Simulation summary

LMBJ run on ordered AgTe₀.₅S₀.₅ (space group #7) finished: calculated widest band gap in the vicinity of the Fermi level = 0.738 eV, calculated occupied-unoccupied gap = 0.738 eV
HSE run on HfZrMoZn (space group F-43m), neutral H interstitial, 32-atom cell, from the pure elements (remark: doubtful: it includes the strain energy of another functional's geometry) finished: energy of formation = -0.44 eV
HSE run on BaZn intermetallic (space group #194), (101̄0) surface, 12.0 Å slab finished: calculated band gap = 0.00 eV
r²SCAN run on MgCdHg₂Te₄ (magnesium cadmium mercury telluride) (space group #111), Ga atom occupying a Cd lattice site (Ga_Cd), substituted fraction x = 1/4 finished: ΔE_sub = 1.13 eV
HSEsol run on CsLiCdO2 (space group P-1), (010) surface, 16.9 Å film finished: E_vac − E_CBM = 1.79 eV
r2SCAN+rVV10 run on TiMoSe₂Te₂ (space group #156) finished: lattice constant a = 3.518 Å, c = 13.48 Å
HSE run on Ca₃YAu₄ intermetallic (space group #229), Mg atom occupying a Ca lattice site (Mg_Ca), substituted fraction x = 1/12 finished: DOS within ~0.4 eV of EF = 0.552 states/eV per atom
r²SCAN run on WPt4Cu3 (space group C2/m) finished: lattice constant a = 5.532 Å, lattice constant b = 5.532 Å, c = 7.833 Å
GAM run on InAl₅ intermetallic (space group #123), (110) surface, 4.2 Å slab (remark: doubtful) finished: DOS within ~0.2 eV of EF = 0.517 states/eV per atom
HSE06+D3(BJ) run on As₂Te₃ (space group #2) finished: calculated widest band gap in the vicinity of the Fermi level = 0.291 eV, calculated occupied-unoccupied gap = 0.291 eV; vs experimental value: As2Te3 (C2/m): band gap 1.0 eV (298 K)
HSE run on Ni5Si (space group Pmmn), (001) surface, 9.8 Å film finished: calculated band gap = 0.00 eV
vdW-DF-cx run on HfTiVSe₆ (hafnium titanium vanadium selenide) (space group #8) finished: net magnetic moment μ = 0.13 μB/atom
GGA-PBEsol run on Zn3STe2 (space group Imm2) finished: Debye temperature from elastic constants = 254.8 K
PET-OMat-S (machine-learned potential) run on CoAu₃Ni₃ intermetallic (space group #44) finished: cell volume per atom = 14.0 Å³ per atom
PET-OMat-S (machine-learned potential) run on AuInSn (space group F-43m), (110) surface, 11.7 Å film finished: surface energy σ = 0.42 J m-2
PBEsol+SOC run on ErCoSi2 (space group Cmcm), (001) surface, 3.9 Å film finished: net magnetic moment μ = 0.58 μB/atom
GGA-PBEsol run on Ce₄Pd₈CuPtGa₆ (space group #121) finished: mass per unit volume = 9.582 g/cm³, mean NN distance = 2.604 Å, lattice constant a = 5.636 Å, c = 22.79 Å, mean separation ⟨d⟩ between copper and its 8 closest neighbors = 2.682 Å, mean separation ⟨d⟩ between platinum and its 8 closest neighbors = 2.776 Å
r²SCAN run on Mg₄IrPdIn₂ intermetallic (space group #187), (112̄0) surface, 9.2 Å slab (remark: doubtful) finished: DOS within ~0.2 eV of EF = 0.494 states/eV per atom
SG4 run on NiAgCu4Al2 (space group R3m) finished: DOS within ~0.2 eV of EF = 0.314 states/eV per atom
LAK run on ScPd₅Sb (scandium palladium antimonide) (space group #123), neutral Pd vacancy (V_Pd) (12-fold site), 28 atoms per supercell, pure elements as reference (remark: doubtful: it includes the strain energy of another functional's geometry) finished: energy of formation = 1.68 eV
HSE run on InGa₅P₂As₄ (space group #8), neutral Ga vacancy (V_Ga) (site 4 of 5), supercell size: 36 atoms finished: calculated widest band gap in the vicinity of the Fermi level = 1.172 eV, calculated occupied-unoccupied gap = 0.000 eV
PET-OMat-S (machine-learned potential) run on Ta₂Ru₃Pd₃ intermetallic (space group #47), Ni atom occupying a Pd lattice site (Ni_Pd) (next to 2 Pd, 6 Ru and 4 Ta), substituted fraction x = 1/12 finished: ΔE_sub = 0.13 eV
r2SCAN+D3(BJ)-ATM run on ZrTiVSe₆ (zirconium titanium vanadium selenide) (space group #8) finished: cell volume per atom = 23.5 Å³ per atom
GGA-PBEsol run on Y₅ZrSb₆ (yttrium zirconium antimonide) (space group #12) (remark: without LO-TO splitting) finished: highest-frequency Γ mode without LO–TO splitting = 187 cm^-1
SevenNet-l3i5 (machine-learned potential) run on Mg₃Rh₂NiIn₃ intermetallic (space group #189), (101̄0) surface, 6.5 Å slab finished: surface energy σ = 0.87 J m-2
r2SCAN+rVV10 run on BeCd2Zn5Te8 (space group R3m), neutral Zn vacancy (site 3 of 5), 48-atom cell, from the pure elements finished: energy of formation = 2.46 eV
rVV10 run on HfZrS₂Se₂ (space group #8), two-dimensional crystal, 2 layers thick finished: cleavage energy = 0.40 J m-2
vdW-DF3-opt1 run on Cs₂As₃ (cesium arsenide) (space group #69) finished: cell volume per atom = 38.0 Å³ per atom
r²SCAN run on In₄NAs₂Sb (space group #160), neutral In-on-As antisite defect (In_As) (site 1 of 2), supercell size: 32 atoms finished: mean outward NN displacement Δr around the defect = 0.128 Å, maximum change in position of a host atom = 0.153 Å
GGA-PBEsol run on BaPtAuBiSb (space group P21/m), (010) surface, 9.6 Å film finished: DOS within ~0.2 eV of EF = 0.439 states/eV per atom
r²SCAN run on GaAlBi2 (space group I-42d), (110) surface, 6.7 Å film finished: mean NN distance = 2.750 Å, film thickness measured between the outermost atomic centers = 5.046 Å, shortest interatomic distance = 2.740 Å
SevenNet-l3i5 (machine-learned potential) run on GaAl2P2Sb (space group I-4m2), In substituting for Ga, 1 in 5 finished: ΔE_sub = 0.20 eV